Relaxed structures from a DFT study of the reaction O-H* + Ge(OEt)4 → O-Ge(OEt)3* + EtOH (first ligand exchange) on hydroxylated α-Al2O3(0001), with 15.3 bridging OH per nm²

They can include metastable forms, forms that only their symmetry keeps from distorting, and reference structures, such as a clean host or a free molecule. Many lattices were held, and may come from another functional. Learned potentials proposed many of the starting structures, and made any amorphous part.

A slab (49 Al, 8 C, 1 Ge, 41 H and 88 O atoms), relaxed in r2SCAN+rVV10 with the first 35 atoms held:
187
Lattice="12.5758 0 0 -6.2879 10.891 0 0 0 27.5" pbc="T T F"
Al 0.001 0 6
Al 8.085 1.556 6
Al 3.594 3.112 6
Al -0.897 4.668 6
Al 7.187 6.224 6
Al 2.696 7.78 6
Al -1.796 9.335 6
O 11.002 0.59 6.137
O 1.299 1.069 6.137
O 3.871 1.453 6.137
O 6.511 2.146 6.137
O 9.383 2.625 6.137
O -0.621 3.009 6.137
O 2.019 3.702 6.137
O 4.892 4.181 6.137
O 7.464 4.565 6.137
O -2.472 5.258 6.137
O 0.401 5.737 6.137
O 2.972 6.121 6.137
O 5.612 6.814 6.137
O -4.091 7.293 6.137
O -1.519 7.677 6.137
O 1.121 8.369 6.137
O 3.994 8.848 6.137
O 6.565 9.233 6.137
O -3.37 9.925 6.137
O -0.498 10.404 6.137
O 2.074 10.789 6.137
Al 5.391 1.038 7.002
Al 0.899 2.594 7.002
Al 8.984 4.149 7.002
Al 4.492 5.705 7.002
Al 0.001 7.261 7.002
Al -4.491 8.817 7.002
Al 3.594 10.373 7.002
Al 2.696 0.518 7.278
Al 10.78 2.075 7.28
Al 6.289 3.63 7.279
Al 1.797 5.187 7.279
Al -2.693 6.742 7.28
Al 5.389 8.3 7.28
Al 0.9 9.854 7.28
O 4.279 0.063 8.278
O 6.788 0.56 8.278
O 9.598 0.935 8.278
O -0.215 1.622 8.279
O 2.295 2.112 8.271
O 5.107 2.487 8.276
O 7.866 3.181 8.283
O 10.378 3.672 8.277
O 0.614 4.043 8.275
O 3.379 4.734 8.274
O 5.889 5.227 8.279
O 8.697 5.599 8.281
O -1.114 6.289 8.279
O 1.401 6.781 8.279
O 4.208 7.154 8.28
O 6.971 7.847 8.279
O -3.092 8.338 8.276
O -0.279 8.71 8.278
O 2.479 9.403 8.28
O 4.992 9.896 8.277
O -4.772 10.267 8.278
Al 3.592 3.109 9.137
Al 7.184 6.226 9.147
Al -1.791 9.331 9.149
Al 0.003 0 9.153
Al 8.087 1.556 9.154
Al -0.898 4.666 9.15
Al 2.697 7.782 9.159
Al 5.39 1.033 9.606
Al 0.892 2.591 9.604
Al 8.976 4.154 9.611
Al 4.49 5.706 9.605
Al 0.006 7.259 9.609
Al -4.49 8.82 9.605
Al 3.592 10.376 9.61
O 3.861 1.663 10.447
O 2.206 3.586 10.447
O 8.364 0.127 10.463
O 11.187 0.485 10.465
O 1.113 0.963 10.464
O 6.691 2.034 10.469
O 9.19 2.527 10.467
O -0.626 3.232 10.457
O 4.698 4.073 10.462
O 7.451 4.795 10.475
O -2.289 5.144 10.47
O 0.213 5.626 10.458
O 2.976 6.328 10.47
O 5.796 6.71 10.466
O 8.306 7.187 10.456
O -1.514 7.898 10.461
O 1.315 8.246 10.469
O 3.804 8.743 10.458
O 6.568 9.465 10.456
O -3.18 9.806 10.465
O -0.676 10.296 10.465
Al 2.694 0.5 11.39
Al 10.777 2.078 11.384
Al 6.274 3.63 11.391
Al 1.798 5.172 11.381
Al -2.687 6.739 11.382
Al 5.393 8.328 11.385
Al 0.919 9.844 11.383
Al -0.018 0.031 11.727
Al 8.055 1.59 11.724
Al 3.556 3.088 11.688
Al -0.906 4.686 11.72
Al 7.178 6.26 11.705
Al 2.703 7.772 11.738
Al -1.804 9.351 11.715
O 5.106 2.663 12.54
O 0.634 4.208 12.549
O 6.957 0.435 12.623
H 4.818 0.611 12.615
O 9.597 1.125 12.574
O -0.416 1.556 12.628
O 2.43 1.976 12.583
H 0.335 2.178 12.621
O 7.638 3.123 12.625
O -2.035 3.561 12.614
O 5.969 5.178 12.6
O 8.699 5.767 12.571
O -1.314 6.211 12.622
O 1.563 6.646 12.595
H -0.558 6.825 12.638
O 4.253 7.438 12.618
O 6.784 7.781 12.605
O -2.928 8.218 12.609
H 7.53 8.406 12.637
O -0.266 8.877 12.57
O 2.286 9.309 12.619
O 5.124 9.81 12.576
H 3.059 9.902 12.644
O -4.767 10.421 12.565
O -2.212 10.871 12.621
H 8.387 3.744 12.654
O 3.151 4.579 12.652
H 3.988 5.06 12.694
H 4.668 6.593 12.826
H 7.415 0.127 13.412
H -1.613 3.258 13.423
H -2.51 7.923 13.423
H 5.376 9.448 13.429
H 9.757 1.412 13.474
H 2.815 1.828 13.453
H 5.162 2.829 13.485
H 0.9 4.414 13.454
H 6.256 4.915 13.481
H 8.845 6.061 13.471
H 1.818 6.365 13.478
H -0.108 9.171 13.468
H -4.599 10.707 13.464
H 5.447 0.695 14.753
H -1.033 5.12 14.816
H 3.302 7.304 14.839
H 5.761 7.633 14.881
O 3.821 2.746 15.122
H 0.266 2.97 15.206
O 1.51 4.628 15.236
O 4.277 5.527 15.312
H 3.082 0.858 15.511
C 3.906 6.886 15.65
C 5.213 0.904 15.799
C 0.421 3.872 15.817
Ge 3.158 4.257 15.752
C -0.811 4.746 15.821
C 5.177 7.684 15.804
C 3.847 1.537 15.911
H 4.933 8.732 16.007
H 5.983 1.564 16.207
H -1.674 4.176 16.18
H -1.055 10.851 16.354
H -0.665 5.604 16.482
H 3.31 6.898 16.574
H 5.783 7.303 16.632
H 0.684 3.561 16.835
H 3.588 1.759 16.952
H 5.76 3.862 17.172
O 3.03 4.135 17.52
H 4.308 5.665 18.121
C 5.373 3.8 18.194
C 4.102 4.61 18.34
H 5.201 2.749 18.441
H 6.143 4.188 18.867
H 3.728 4.555 19.368

A slab (49 Al, 8 C, 1 Ge, 41 H and 88 O atoms), relaxed in r2SCAN+rVV10 with the first 35 atoms held:
187
Lattice="12.5758 0 0 -6.2879 10.891 0 0 0 27.5" pbc="T T F"
Al 0.001 0 6
Al 8.085 1.556 6
Al 3.594 3.112 6
Al -0.897 4.668 6
Al 7.187 6.224 6
Al 2.696 7.78 6
Al -1.796 9.335 6
O 11.002 0.59 6.137
O 1.299 1.069 6.137
O 3.871 1.453 6.137
O 6.511 2.146 6.137
O 9.383 2.625 6.137
O -0.621 3.009 6.137
O 2.019 3.702 6.137
O 4.892 4.181 6.137
O 7.464 4.565 6.137
O -2.472 5.258 6.137
O 0.401 5.737 6.137
O 2.972 6.121 6.137
O 5.612 6.814 6.137
O -4.091 7.293 6.137
O -1.519 7.677 6.137
O 1.121 8.369 6.137
O 3.994 8.848 6.137
O 6.565 9.233 6.137
O -3.37 9.925 6.137
O -0.498 10.404 6.137
O 2.074 10.789 6.137
Al 5.391 1.038 7.002
Al 0.899 2.594 7.002
Al 8.984 4.149 7.002
Al 4.492 5.705 7.002
Al 0.001 7.261 7.002
Al -4.491 8.817 7.002
Al 3.594 10.373 7.002
Al 2.695 0.518 7.282
Al 10.78 2.073 7.28
Al 6.291 3.63 7.28
Al 1.798 5.188 7.277
Al -2.696 6.743 7.277
Al 5.391 8.299 7.282
Al 0.9 9.855 7.279
O 4.276 0.069 8.282
O 6.789 0.556 8.275
O 9.601 0.928 8.277
O -0.212 1.621 8.279
O 2.297 2.121 8.287
O 5.11 2.489 8.282
O 7.87 3.175 8.277
O 10.379 3.669 8.271
O 0.621 4.044 8.283
O 3.38 4.732 8.279
O 5.887 5.223 8.279
O 8.699 5.598 8.274
O -1.121 6.293 8.268
O 1.399 6.783 8.277
O 4.205 7.152 8.281
O 6.973 7.847 8.276
O -3.093 8.341 8.277
O -0.285 8.713 8.278
O 2.481 9.399 8.28
O 4.993 9.891 8.281
O -4.772 10.269 8.279
Al 3.602 3.114 9.146
Al -0.909 4.667 9.139
Al 7.19 6.224 9.15
Al 8.091 1.549 9.151
Al 2.695 7.78 9.158
Al -1.801 9.338 9.154
Al -6.283 10.89 9.156
Al 5.393 1.031 9.61
Al 0.901 2.593 9.614
Al 8.976 4.145 9.607
Al 4.5 5.708 9.607
Al -0.013 7.281 9.592
Al -4.492 8.818 9.612
Al 3.597 10.363 9.612
O -0.625 3.232 10.448
O 0.174 5.64 10.415
O 5.807 6.71 10.446
O 8.367 0.111 10.462
O 11.191 0.473 10.465
O 1.118 0.967 10.469
O 3.863 1.67 10.46
O 6.705 2.025 10.456
O 9.201 2.512 10.457
O 2.233 3.619 10.491
O 4.692 4.076 10.485
O 7.461 4.785 10.453
O -2.295 5.138 10.463
O 2.969 6.311 10.468
O 8.302 7.184 10.459
O -1.523 7.902 10.46
O 1.313 8.244 10.464
O 3.807 8.726 10.471
O 6.57 9.459 10.467
O -3.186 9.814 10.472
O -0.678 10.293 10.464
Al 1.71 5.213 11.282
Al 2.695 0.511 11.418
Al 10.783 2.069 11.382
Al 6.309 3.616 11.389
Al -2.696 6.735 11.385
Al 5.401 8.295 11.401
Al 0.912 9.839 11.387
Al 12.557 0.02 11.726
Al 8.07 1.568 11.719
Al 3.616 3.077 11.71
Al -0.923 4.674 11.714
Al 7.167 6.236 11.715
Al 2.694 7.774 11.745
Al -1.812 9.353 11.72
O 5.154 2.617 12.545
O 0.659 4.224 12.494
O 6 5.119 12.527
O 1.576 6.606 12.54
O 4.243 7.328 12.544
O 6.956 0.425 12.609
O 9.613 1.096 12.564
O -0.415 1.552 12.618
O 2.443 2.03 12.584
H 0.335 2.174 12.613
O 7.672 3.094 12.612
O -2.033 3.548 12.609
H 8.415 3.722 12.645
H 4.242 5.156 12.646
O 8.707 5.76 12.556
O -1.315 6.203 12.613
H -0.574 6.835 12.62
O 6.776 7.756 12.626
O -2.94 8.218 12.603
O -0.272 8.864 12.57
O 2.272 9.296 12.636
O 5.147 9.781 12.607
O -4.77 10.449 12.586
O -2.213 10.871 12.625
H 4.807 0.621 12.663
H 7.537 8.363 12.657
H 3.037 9.899 12.664
O 3.425 4.619 12.887
H 7.368 0.144 13.431
H -1.628 3.26 13.432
H 0.864 4.459 13.422
H -2.558 7.933 13.438
H 5.515 9.461 13.435
H 9.778 1.368 13.468
H 2.6 1.955 13.534
H 5.344 2.892 13.455
H 6.064 4.868 13.466
H 8.837 6.003 13.473
H 1.591 6.336 13.469
H 4.419 7.261 13.488
H -0.121 9.171 13.466
H -4.63 10.737 13.49
O 5.234 4.148 14.85
Ge 3.42 4.589 14.759
O 1.609 5.04 14.807
H 3.119 0.228 14.934
H -1.04 4.722 14.943
H 3.959 8.924 14.95
H 7.858 4.552 15.005
H -0.242 3.148 15.231
O 2.916 2.929 15.316
H 7.019 6.099 15.3
O 3.922 6.243 15.33
H 2.136 7.332 15.338
H 4.747 1.941 15.498
C -0.458 4.133 15.66
C 7.259 5.119 15.726
C 3.062 7.218 15.914
C 3.101 0.634 15.951
C 3.766 1.996 15.983
C 5.985 4.359 16.042
C 0.836 4.85 15.99
C 3.799 8.539 15.961
H 2.071 0.695 16.312
H 0.62 5.834 16.431
H 6.231 3.38 16.48
H 4.765 8.429 16.463
H 3.206 9.281 16.505
H -1.06 3.996 16.562
H 7.854 5.265 16.633
H -2.638 10.825 16.589
H 1.406 4.268 16.725
H 5.392 4.918 16.776
H 2.781 6.904 16.93
H 3.925 2.319 17.021

A slab (49 Al, 8 C, 1 Ge, 41 H and 88 O atoms), relaxed in r2SCAN+rVV10 with the first 35 atoms held:
187
Lattice="12.5758 0 0 -6.2879 10.891 0 0 0 27.5" pbc="T T F"
Al 0.001 0 6
Al 8.085 1.556 6
Al 3.594 3.112 6
Al -0.897 4.668 6
Al 7.187 6.224 6
Al 2.696 7.78 6
Al -1.796 9.335 6
O 11.002 0.59 6.137
O 1.299 1.069 6.137
O 3.871 1.453 6.137
O 6.511 2.146 6.137
O 9.383 2.625 6.137
O -0.621 3.009 6.137
O 2.019 3.702 6.137
O 4.892 4.181 6.137
O 7.464 4.565 6.137
O -2.472 5.258 6.137
O 0.401 5.737 6.137
O 2.972 6.121 6.137
O 5.612 6.814 6.137
O -4.091 7.293 6.137
O -1.519 7.677 6.137
O 1.121 8.369 6.137
O 3.994 8.848 6.137
O 6.565 9.233 6.137
O -3.37 9.925 6.137
O -0.498 10.404 6.137
O 2.074 10.788 6.137
Al 5.39 1.038 7.002
Al 0.899 2.594 7.002
Al 8.984 4.149 7.002
Al 4.492 5.705 7.002
Al 0.001 7.261 7.002
Al -4.49 8.817 7.002
Al 3.594 10.373 7.002
Al 2.696 0.519 7.279
Al 10.78 2.075 7.28
Al 6.289 3.631 7.279
Al 1.797 5.187 7.279
Al -2.694 6.742 7.28
Al 5.39 8.298 7.28
Al 0.899 9.854 7.28
O 4.276 0.065 8.279
O 6.788 0.559 8.278
O 9.599 0.932 8.279
O -0.216 1.622 8.28
O 2.296 2.114 8.275
O 5.107 2.487 8.276
O 7.869 3.178 8.279
O 10.38 3.671 8.278
O 0.614 4.043 8.276
O 3.378 4.735 8.275
O 5.889 5.228 8.277
O 8.701 5.6 8.278
O -1.115 6.29 8.279
O 1.398 6.782 8.278
O 4.209 7.156 8.278
O 6.971 7.846 8.281
O -3.093 8.338 8.279
O -0.282 8.711 8.278
O 2.48 9.402 8.28
O 4.991 9.894 8.279
O -4.774 10.266 8.278
Al 3.594 3.111 9.145
Al 8.085 1.555 9.15
Al -0.896 4.667 9.151
Al 7.188 6.222 9.15
Al 2.697 7.778 9.15
Al -1.794 9.333 9.151
Al -6.285 10.89 9.15
Al 5.386 1.036 9.608
Al 0.897 2.593 9.607
Al 8.98 4.151 9.607
Al 4.49 5.704 9.606
Al -0.002 7.261 9.607
Al -4.493 8.818 9.609
Al 3.59 10.372 9.608
O 8.361 0.122 10.463
O 11.185 0.476 10.469
O 1.11 0.961 10.461
O 3.868 1.674 10.456
O 6.693 2.032 10.467
O 9.195 2.52 10.463
O -0.622 3.231 10.463
O 2.204 3.594 10.454
O 4.702 4.072 10.453
O 7.461 4.789 10.457
O -2.288 5.144 10.469
O 0.209 5.628 10.457
O 2.975 6.342 10.461
O 5.794 6.703 10.469
O 8.297 7.187 10.466
O -1.518 7.901 10.464
O 1.305 8.259 10.463
O 3.805 8.744 10.467
O 6.563 9.455 10.465
O -3.186 9.812 10.468
O -0.684 10.297 10.462
Al 2.698 0.518 11.396
Al 10.778 2.074 11.381
Al 6.281 3.625 11.384
Al 1.793 5.181 11.383
Al -2.692 6.74 11.383
Al 5.389 8.295 11.387
Al 0.899 9.852 11.386
Al 12.556 0.02 11.716
Al 8.061 1.578 11.718
Al 3.573 3.122 11.704
Al -0.915 4.687 11.722
Al 7.166 6.239 11.716
Al 2.668 7.788 11.716
Al -1.818 9.359 11.718
O 6.943 0.44 12.606
O 9.604 1.101 12.568
O -0.415 1.549 12.621
O 2.434 1.999 12.572
H 0.338 2.169 12.597
O 5.105 2.668 12.576
O 7.662 3.102 12.623
O -2.04 3.552 12.611
H 8.416 3.719 12.637
O 0.619 4.22 12.578
O 3.17 4.635 12.63
O 6.031 5.109 12.578
O 8.707 5.765 12.567
O -1.317 6.212 12.628
O 1.542 6.66 12.579
H -0.556 6.821 12.635
O 4.207 7.337 12.589
O 6.765 7.759 12.633
O -2.94 8.219 12.609
H 7.523 8.372 12.649
O -0.28 8.884 12.576
O 2.273 9.314 12.631
O 5.154 9.776 12.621
H 3.023 9.935 12.646
O -4.772 10.432 12.571
O -2.225 10.871 12.628
H 4.797 0.619 12.675
H 3.928 5.246 12.662
H 7.346 0.167 13.435
H -1.613 3.261 13.422
H 6.384 4.78 13.408
H 1.867 6.33 13.428
H -2.518 7.924 13.422
H 5.603 9.476 13.418
H 9.757 1.397 13.466
H 2.759 1.861 13.47
H 5.197 2.992 13.478
H 0.807 4.539 13.468
H 8.865 6.045 13.469
H 4.295 7.726 13.46
H -0.141 9.212 13.466
H -4.588 10.734 13.462
H 0.79 2.114 14.745
H 5.452 6.317 14.752
O 1.79 5.372 15.048
H 2.004 8.059 15.026
O 4.728 4.445 15.243
H 7.346 4.687 15.173
O 2.706 2.608 15.356
H 0.117 6.46 15.363
H 2.086 0.087 15.565
C 5.449 5.636 15.611
C 1.384 2.123 15.666
Ge 3.039 4.298 15.693
C 1.07 6.309 15.882
C 6.862 5.243 15.983
C 1.826 7.611 16.009
C 1.514 0.731 16.241
H 7.457 6.138 16.189
H 0.525 0.287 16.389
H 0.889 2.788 16.388
H 4.96 6.135 16.459
H 2.785 7.451 16.513
H 1.249 8.322 16.61
H 6.868 4.605 16.87
H 0.875 5.864 16.861
H 2.038 0.75 17.2
O 2.891 4.588 17.437
H 4.048 2.882 17.793
C 3.724 3.803 18.298
H 4.627 4.379 18.539
H 2.07 2.875 19.316
C 2.954 3.471 19.556
H 2.625 4.386 20.054
H 3.578 2.902 20.25

A slab (49 Al, 6 C, 1 Ge, 35 H and 87 O atoms), relaxed in r2SCAN+rVV10 with the first 35 atoms held:
178
Lattice="12.5758 0 0 -6.2879 10.891 0 0 0 27.5" pbc="T T F"
Al 0.001 0 6
Al 8.085 1.556 6
Al 3.594 3.112 6
Al -0.897 4.668 6
Al 7.187 6.224 6
Al 2.696 7.78 6
Al -1.796 9.335 6
O 11.002 0.59 6.137
O 1.299 1.069 6.137
O 3.871 1.453 6.137
O 6.511 2.146 6.137
O 9.383 2.625 6.137
O -0.621 3.009 6.137
O 2.019 3.702 6.137
O 4.892 4.181 6.137
O 7.464 4.565 6.137
O -2.472 5.258 6.137
O 0.401 5.737 6.137
O 2.972 6.121 6.137
O 5.612 6.814 6.137
O -4.091 7.293 6.137
O -1.519 7.677 6.137
O 1.121 8.369 6.137
O 3.994 8.848 6.137
O 6.565 9.233 6.137
O -3.37 9.925 6.137
O -0.498 10.404 6.137
O 2.074 10.789 6.137
Al 5.391 1.038 7.002
Al 0.899 2.594 7.002
Al 8.984 4.149 7.002
Al 4.492 5.705 7.002
Al 0.001 7.261 7.002
Al -4.491 8.817 7.002
Al 3.594 10.373 7.002
Al 2.696 0.519 7.279
Al 10.78 2.075 7.279
Al 6.289 3.631 7.28
Al 1.798 5.187 7.279
Al -2.694 6.742 7.279
Al 5.391 8.299 7.28
Al 0.899 9.855 7.278
O 4.276 0.066 8.279
O 6.788 0.559 8.278
O 9.599 0.932 8.28
O -0.214 1.623 8.28
O 2.297 2.115 8.277
O 5.108 2.487 8.278
O 7.87 3.177 8.28
O 10.38 3.67 8.275
O 0.617 4.045 8.28
O 3.377 4.735 8.283
O 5.889 5.226 8.275
O 8.7 5.599 8.277
O -1.112 6.288 8.279
O 1.398 6.782 8.274
O 4.205 7.153 8.28
O 6.97 7.847 8.278
O -3.094 8.339 8.275
O -0.282 8.711 8.276
O 2.479 9.404 8.275
O 4.992 9.896 8.276
O -4.773 10.268 8.278
Al 3.596 3.109 9.15
Al -0.897 4.665 9.148
Al 7.185 6.222 9.148
Al 2.692 7.782 9.141
Al -1.795 9.333 9.15
Al 0.003 0 9.153
Al 8.087 1.554 9.154
Al 5.39 1.035 9.608
Al 0.897 2.595 9.608
Al 8.98 4.148 9.607
Al 4.485 5.707 9.612
Al 0 7.263 9.607
Al -4.493 8.82 9.606
Al 3.594 10.376 9.608
O -1.529 7.896 10.45
O 8.363 0.119 10.465
O 11.189 0.479 10.468
O 1.114 0.967 10.465
O 3.873 1.677 10.462
O 6.698 2.031 10.467
O 9.197 2.519 10.466
O -0.624 3.235 10.455
O 2.207 3.585 10.469
O 4.708 4.075 10.463
O 7.464 4.788 10.461
O -2.286 5.144 10.461
O 0.221 5.64 10.474
O 2.953 6.339 10.471
O 5.801 6.701 10.457
O 8.296 7.186 10.456
O 1.315 8.259 10.456
O 3.813 8.743 10.451
O 6.567 9.46 10.461
O -3.185 9.814 10.465
O -0.686 10.295 10.461
Al 2.699 0.518 11.383
Al 10.781 2.076 11.387
Al 6.295 3.627 11.384
Al 1.799 5.17 11.405
Al -2.703 6.739 11.37
Al 5.4 8.3 11.388
Al 0.898 9.849 11.388
Al 12.557 0.023 11.723
Al 8.065 1.57 11.726
Al 3.58 3.13 11.716
Al -0.915 4.689 11.713
Al 7.161 6.243 11.714
Al 2.702 7.803 11.693
Al -1.816 9.354 11.718
H -0.607 6.89 12.539
O 4.24 7.326 12.517
O -0.274 8.876 12.531
O 6.933 0.438 12.597
H 4.837 0.586 12.646
O 9.61 1.101 12.569
O -0.417 1.551 12.624
O 2.461 2.002 12.617
H 0.333 2.173 12.627
O 5.118 2.656 12.567
O 7.664 3.095 12.627
O -2.038 3.563 12.609
H 8.419 3.709 12.648
O 0.622 4.228 12.556
O 3.184 4.659 12.618
O 6.041 5.11 12.605
H 3.933 5.284 12.621
O 8.706 5.767 12.56
O -1.316 6.227 12.61
O 6.778 7.769 12.619
O -2.947 8.221 12.598
H 7.539 8.377 12.635
O 2.272 9.303 12.628
O 5.148 9.781 12.608
O -4.763 10.443 12.567
O -2.218 10.876 12.626
O 1.589 6.704 12.674
H 3.026 9.918 12.678
H 7.26 0.134 13.447
H 2.889 1.691 13.421
H -1.629 3.279 13.432
H 6.437 4.832 13.435
H -2.566 7.938 13.433
H 5.541 9.448 13.42
H 9.771 1.362 13.477
H 5.289 2.928 13.47
H 0.746 4.45 13.492
H 8.861 6.045 13.464
H 4.319 7.447 13.47
H -0.04 8.873 13.468
H -4.603 10.715 13.471
Ge 1.636 6.744 14.401
H 1.086 2.546 14.974
H 2.947 4.207 14.953
H -1.274 6.837 15.023
O 0.488 7.946 15.039
O 1.121 5.193 15.105
O 3.222 7.172 15.066
H -1.774 9.323 15.077
H 4.159 9.674 15.341
H 2.398 9.738 15.482
C 2.117 4.308 15.661
C -0.727 7.524 15.683
C 1.459 2.971 15.911
C -1.539 8.763 15.989
C 3.314 9.426 15.988
H 2.182 2.273 16.344
C 3.273 7.941 16.276
H -2.479 8.488 16.477
H 0.621 3.072 16.606
H 2.501 4.74 16.594
H -0.486 6.976 16.602
H -0.985 9.426 16.659
H 4.18 7.617 16.798
H 2.416 7.703 16.921
H 3.414 9.99 16.922

A slab (49 Al, 6 C, 1 Ge, 35 H and 87 O atoms), relaxed in r2SCAN+rVV10 with the first 35 atoms held:
178
Lattice="12.5758 0 0 -6.2879 10.891 0 0 0 27.5" pbc="T T F"
Al 0.001 0 6
Al 8.085 1.556 6
Al 3.594 3.112 6
Al -0.897 4.668 6
Al 7.187 6.224 6
Al 2.696 7.78 6
Al -1.796 9.335 6
O 11.002 0.59 6.137
O 1.299 1.069 6.137
O 3.871 1.453 6.137
O 6.511 2.146 6.137
O 9.383 2.625 6.137
O -0.621 3.009 6.137
O 2.019 3.702 6.137
O 4.892 4.181 6.137
O 7.464 4.565 6.137
O -2.472 5.258 6.137
O 0.401 5.737 6.137
O 2.972 6.121 6.137
O 5.612 6.814 6.137
O -4.091 7.293 6.137
O -1.519 7.677 6.137
O 1.121 8.369 6.137
O 3.994 8.848 6.137
O 6.565 9.233 6.137
O -3.37 9.925 6.137
O -0.498 10.404 6.137
O 2.074 10.789 6.137
Al 5.391 1.038 7.002
Al 0.899 2.594 7.002
Al 8.984 4.149 7.002
Al 4.492 5.705 7.002
Al 0.001 7.261 7.002
Al -4.491 8.817 7.002
Al 3.594 10.373 7.002
Al 2.696 0.519 7.279
Al 10.78 2.075 7.279
Al 6.289 3.631 7.279
Al 1.798 5.187 7.279
Al -2.694 6.742 7.279
Al 5.391 8.299 7.279
Al 0.899 9.855 7.278
O 4.277 0.066 8.28
O 6.788 0.558 8.279
O 9.599 0.932 8.28
O -0.214 1.623 8.279
O 2.297 2.115 8.277
O 5.108 2.487 8.278
O 7.869 3.177 8.28
O 10.38 3.67 8.275
O 0.617 4.045 8.28
O 3.377 4.735 8.282
O 5.888 5.226 8.275
O 8.7 5.599 8.277
O -1.112 6.288 8.279
O 1.398 6.782 8.275
O 4.205 7.153 8.28
O 6.97 7.847 8.277
O -3.094 8.339 8.275
O -0.281 8.711 8.277
O 2.479 9.404 8.276
O 4.992 9.896 8.276
O -4.773 10.268 8.278
Al 3.596 3.109 9.149
Al -0.898 4.665 9.148
Al 7.185 6.222 9.147
Al 2.692 7.782 9.142
Al 0.003 0 9.152
Al 8.086 1.554 9.154
Al -1.795 9.332 9.15
Al 5.391 1.034 9.609
Al 0.897 2.595 9.608
Al 8.98 4.148 9.606
Al 4.485 5.707 9.611
Al 0 7.263 9.608
Al -4.492 8.819 9.605
Al 3.593 10.376 9.608
O -1.529 7.896 10.449
O 8.362 0.119 10.466
O 11.189 0.479 10.468
O 1.114 0.967 10.465
O 3.873 1.677 10.461
O 6.697 2.031 10.467
O 9.196 2.519 10.466
O -0.626 3.235 10.454
O 2.208 3.585 10.468
O 4.707 4.076 10.463
O 7.463 4.787 10.46
O -2.287 5.144 10.461
O 0.221 5.64 10.473
O 2.953 6.339 10.471
O 5.802 6.701 10.455
O 8.296 7.186 10.456
O 1.314 8.258 10.461
O 3.813 8.743 10.451
O 6.568 9.461 10.46
O -3.185 9.814 10.463
O -0.685 10.294 10.464
Al 2.699 0.518 11.381
Al 10.781 2.077 11.386
Al 6.295 3.627 11.383
Al 1.799 5.17 11.4
Al -2.703 6.738 11.372
Al 5.401 8.301 11.385
Al 0.898 9.848 11.394
Al 12.557 0.024 11.723
Al 8.065 1.57 11.725
Al 3.58 3.13 11.715
Al -0.916 4.69 11.714
Al 7.161 6.243 11.713
Al 2.702 7.804 11.695
Al -1.818 9.352 11.719
O 0.624 4.226 12.549
O 4.242 7.327 12.513
O -0.276 8.874 12.537
O 6.934 0.439 12.599
H 4.837 0.583 12.645
O 9.609 1.101 12.569
O -0.416 1.552 12.623
O 2.462 2.002 12.619
H 0.334 2.173 12.622
O 5.118 2.657 12.567
O 7.663 3.096 12.626
O -2.037 3.562 12.611
H 8.417 3.711 12.648
O 3.184 4.661 12.619
O 6.04 5.11 12.604
H 3.937 5.28 12.616
O 8.703 5.766 12.561
O -1.323 6.22 12.612
H -0.615 6.886 12.572
O 6.778 7.769 12.619
O -2.949 8.22 12.595
H 7.541 8.374 12.635
O 2.275 9.304 12.63
O 5.149 9.781 12.608
O -4.763 10.443 12.565
O -2.219 10.875 12.625
O 1.591 6.703 12.677
H 3.029 9.92 12.676
H 7.265 0.133 13.448
H 2.897 1.684 13.416
H -1.627 3.277 13.433
H 6.438 4.833 13.433
H -2.567 7.94 13.431
H 5.547 9.444 13.416
H 9.765 1.368 13.476
H 5.293 2.927 13.469
H 0.754 4.423 13.489
H 8.857 6.052 13.462
H 4.335 7.423 13.466
H -0.075 8.867 13.48
H -4.601 10.714 13.47
Ge 1.68 6.685 14.4
H 2.974 4.125 14.943
H 1.091 2.489 14.968
O 0.517 7.87 15.034
O 1.162 5.131 15.098
O 3.28 7.07 15.068
H -1.895 6.731 15.159
H 4.164 9.599 15.321
H -2.045 8.492 15.421
H 2.407 9.624 15.497
C 2.146 4.235 15.652
C 1.469 2.909 15.904
C -1.722 7.546 15.869
C 3.339 9.332 15.987
C -0.25 7.609 16.215
H 2.18 2.201 16.341
C 3.341 7.845 16.273
H 0.631 3.025 16.597
H 2.538 4.663 16.584
H 0.067 6.668 16.679
H -2.324 7.372 16.766
H 4.268 7.546 16.773
H 2.51 7.584 16.944
H -0.05 8.424 16.923
H 3.447 9.897 16.918
